First-principles data

We ran r2SCAN, for the best-conducting or the mean polarisation on GeLi in I4<sub>1</sub>/amd and found that its energy of the lowest plasmon for the best-conducting or the mean polarisation is 15.82 eV. We ran r2SCAN, for the best-conducting or the mean polarisation on Bi<sub>5</sub>Ga<sub>4</sub>O<sub>11</sub> in Pmc2<sub>1</sub> (wavelength: 555, thickness: 200) and found that its energy of the lowest plasmon for the best-conducting or the mean polarisation is 1.03 eV.